Fe2PdNi6, (001) film, about 7 Å thick (on the ordered crystal's own axes), with Mn for the outermost Ni
functional: r²SCAN
work function: 3.8 eV

Sc3Pt2Al (Immm)
functional: PET-OMat-S (machine-learned potential)
volume: 19 Å³ per atom

Nb2WCo9 (P4/mmm), neutral W-on-Co antisite (site 1 of 4), 48-atom cell
functional: r²SCAN
density of states within about 0.4 eV of the Fermi level: 0.785 states/eV per atom

Ga2PAs, (110) film, about 10 Å thick, with N for the outermost As
functional: HISS
remark: doubtful: the cells may differ in a second way, such as a distortion that only some of them made, so their differences needn't come from the stated change
ionization energy: 5.1 eV

FrRbSb₃ (Fmmm), neutral rubidium antisite on the francium site, 30-atom supercell, referenced to the pure elements
functional: PET-MAD-S 1.6 (machine-learned potential)
formation energy: 0.0 eV

PuRu₃C (Pm-3m)
functional: PBEsol
density of states within about 0.4 eV of the Fermi level: 1.690 states/eV per atom
spin polarisation near the Fermi level: 73.97 %
largest spin moment on one atom: 4.249 μB

Ti₂Nb₃CN₄ (P-6m2), neutral nitrogen vacancy (next to 3 Nb and 3 Ti), 40-atom supercell, referenced to the pure elements
functional: SG4
remark: doubtful: it includes the strain energy of another functional's geometry
formation energy: 3.5 eV

LaIrRhAs₂ (100) (P4/nmm), 8.6 Å thin film
functional: r²SCAN
surface energy: 1.0 J/m²